First-principles data

monoclinic InScY2N4 (C2/m), (0 1 0) surface, 5.0 Å film / r2SCAN+D3(BJ)-ATM / surface energy 2.68 J/m²
rhombohedral Cd2SSe (R3m), (11-20) surface, 8.4 Å film / AM05 / surface energy 0.33 J/m²
orthorhombic MoWTaSi6 (Fmm2), (1 0 0) surface, 4.6 Å film / PET-MAD-S 1.6 (machine-learned potential) / surface energy 2.16 J/m²
tetragonal FeZr2 (I4/mcm), (1 0 1) surface, 6.3 Å film / DFT (LDA) (remark: doubtful: it includes the strain energy of another functional's geometry) / surface energy 2.14 J/m²
LiCuBr2 (Pmn21), (100) surface, 4.0 Å film / PET-OMAD-S (machine-learned potential) / surface energy 0.13 J/m²
rhombohedral bismuth antimonide (R3m), (11-20) surface, 8.8 Å film / TPSS (remark: doubtful: it includes the strain energy of another functional's geometry) / surface energy 0.25 J/m²
D022 tantalum trialuminide, (1 0 0) surface, 5.8 Å film / EAM (force field) / surface energy 1.06 J/m²
rock-salt zirconium nitride, (0 0 1) surface, 4.6 Å film / r2SCAN+SOC / surface energy 1.58 J/m²
tetragonal Ti2CN (P4/mmm), (1 1 0) surface, 8.6 Å film / optB88-vdW (remark: doubtful: it includes the strain energy of another functional's geometry) / surface energy 1.71 J/m²
trigonal AlCo2 (P-3m1), (11-20) surface, 7.9 Å film / PET-OMat-S (machine-learned potential) / surface energy 2.08 J/m²
rhombohedral Ga3In2P5 (R3m), (11-20) surface, 4.0 Å film / DFT-PBEsol / surface energy 0.60 J/m²
Co (Fm-3m), (001) surface, 15.7 Å film / DFT-PBEsol / surface energy 2.96 J/m² [measured: Co (Fm-3m): mean surface energy = 2.282 J/m² (high temperature, near melting point)]
trigonal Cd2BaCTe (P3m1), (11-20) surface, 6.6 Å film / DFT-PBEsol (remark: doubtful: it includes the strain energy of another functional's geometry) / surface energy 0.48 J/m²
monoclinic zirconia, (0 1 0) surface, 7.9 Å film / rigid-ion Morse (force field) / surface energy 3.82 J/m² [measured: ZrO2 (monoclinic, P21/c): mean surface energy = 2.9 J/m² (surface enthalpy, hydrated surface, averaged over facets, calorimetry on nanoparticles)]
rhombohedral calcium cyanamide (R-3m), (11-20) surface, 3.7 Å film / MACE-MPA-0 (machine-learned potential) / surface energy 0.63 J/m²
body-centered cubic vanadium, (1 1 0) surface, 4.2 Å film / DFT-PBE (remark: doubtful: it includes the strain energy of another functional's geometry) / surface energy 2.49 J/m² [measured: V (bcc, Im-3m): mean surface energy = 2.5 J/m²]
orthorhombic magnesium orthostannate (Pbam), (1 0 0) surface, 7.8 Å film / rigid-ion Morse (force field) / surface energy 1.72 J/m²
trigonal Fe2Mn (P-3m1), (0001) surface, 9.5 Å film / PET-OMat-S (machine-learned potential) / surface energy 2.76 J/m²
rhombohedral CuCoTi2Sb2 (R3m), (11-20) surface, 8.4 Å film / DFT-PBEsol / surface energy 1.20 J/m²
rock-salt cadmium oxide, (1 1 0) surface, 5.0 Å film / DFT-PBEsol / surface energy 1.43 J/m² [measured: CdO (Fm-3m): mean surface energy = 0.5 J/m² (rough surface enthalpy from heat of dissolution of powder, heat of solution calorimetry)]
NaLuO2 (I41/amd), (001) surface, 7.5 Å film / PW91 (remark: doubtful: it includes the strain energy of another functional's geometry) / surface energy 0.75 J/m²
hexagonal VHfN2 (P-6m2), (11-20) surface, 8.9 Å film / DFT-PBEsol (remark: doubtful: it includes the strain energy of another functional's geometry) / surface energy 2.41 J/m²
AlSc2N3 (I4/mmm), (001) surface, 19.6 Å film / DFT-PBE / surface energy 0.89 J/m²
PdTe2 (P-3m1), (11-20) surface, 6.1 Å film / PET-OMAD-S (machine-learned potential) / surface energy 0.65 J/m²